Calculated properties

At the MACE-MPA-0 (machine-learned potential) level, orthorhombic Sn2GeSiO8 (Cmmm) (biaxial ε_∥ = +3%, (001) plane) shows a strain energy per atom of 18.01 meV/atom and a direction-averaged in-plane stress σ_ip (positive for tension) of 8.445 GPa.
At the PET-OMAD-S (machine-learned potential) level, rhombohedral ordered Sn0.2Si0.8C (R3m) (biaxial ε_∥ = +1.2%, (10-10) plane) shows a strain energy per atom of 4.653 meV/atom and a direction-averaged in-plane stress σ_ip (positive for tension) of 5.341 GPa.
At the PET-MAD-S 1.6 (machine-learned potential) level, rhombohedral ordered In0.5Ga0.5N (R3m) ((0001)-plane biaxial strain: -3.6%, cell clamped out of plane) shows a strain energy per atom of 44.24 meV/atom and a direction-averaged in-plane stress σ_ip (positive for tension) of -15.82 GPa.
At the PBE+D3(BJ) level, rhombohedral ordered In0.5Ga0.5Se (R3m) (biaxial ε_∥ = -1%, (0001) plane) shows a strain energy per atom of 1.722 meV/atom and a direction-averaged in-plane stress σ_ip (positive for tension) of -0.946 GPa.
According to DFT-PBE, TiSiC2 (P3m1) (+3% uniaxial strain along [1-100]) has a strain energy per atom of 8.797 meV/atom and a uniaxial stress (tension positive) of 8.224 GPa.
According to MACE-MPA-0 (machine-learned potential), tetragonal In2CO (P4/mmm) (biaxial ε_∥ = +2%, (001) plane) has a strain energy per atom of 5.694 meV/atom and a direction-averaged in-plane stress σ_ip (positive for tension) of 3.203 GPa.
According to rigid-ion Morse (force field), monoclinic Mg2SnGeO6 (Cm) ((100)-plane biaxial strain: -1.5%, cell clamped out of plane) has a strain energy per atom of 5.101 meV/atom and a direction-averaged in-plane stress σ_ip (positive for tension) of -4.757 GPa.
According to DFT-PBEsol, GeSi2N4 (P21/m) (+3% biaxial strain in the (001) plane) (remark: doubtful) has a strain energy per atom of 24.38 meV/atom.
At the PET-MAD-S 1.6 (machine-learned potential) level, orthorhombic TaHf2NbGe4 (Pmmm) (biaxial ε_∥ = +2.4%, (001) plane) shows a strain energy per atom of 11.65 meV/atom and a direction-averaged in-plane stress σ_ip (positive for tension) of 3.893 GPa.
At the PET-OMAD-S (machine-learned potential) level, orthorhombic Rh3AgB4 (Pmm2) (+0.5% uniaxial deformation along [001]) (remark: doubtful: it relaxed to a cell whose proportions differ from the given one's by over 8%) shows a strain energy per atom of 0.204 meV/atom and a uniaxial stress (tension positive) of 1.115 GPa.
According to revPBE+D3(BJ), tetragonal SrAuSi3 (I4mm) ((001)-plane biaxial strain: +2.25%, cell clamped out of plane) (remark: doubtful) has a strain energy per atom of 11.95 meV/atom.
At the PET-OMat-S (machine-learned potential) level, orthorhombic CuGaAsCl (I212121) (biaxial ε_∥ = -0.8%, (100) plane) shows a strain energy per atom of 0.449 meV/atom and a direction-averaged in-plane stress σ_ip (positive for tension) of -0.394 GPa.
According to PET-OMAD-S (machine-learned potential), tetragonal Ti5CoSb2 (I4/mcm) (biaxial ε_∥ = +1.5%, (100) plane) has a strain energy per atom of 4.883 meV/atom and a direction-averaged in-plane stress σ_ip (positive for tension) of 3.002 GPa.
At the PET-MAD-S 1.6 (machine-learned potential) level, hexagonal ordered W0.5Mo0.5N (P63/mmc) (biaxial ε_∥ = +3%, (0001) plane) shows a strain energy per atom of 30.11 meV/atom and a direction-averaged in-plane stress σ_ip (positive for tension) of 14.73 GPa.
At the CHGNet 0.3.0 (machine-learned potential) level, an isolated sheet of Sn6MgZnO8 (ε_biax = +4% in plane) shows a strain energy per atom of 16.90 meV/atom and an average in-plane stress (tensile positive) of 1.693 N/m.
At the PET-OMat-S (machine-learned potential) level, kesterite-type Cu2ZnSnS4 (biaxial ε_∥ = +0.8%, (001) plane) shows a strain energy per atom of 0.618 meV/atom and a direction-averaged in-plane stress σ_ip (positive for tension) of 0.604 GPa.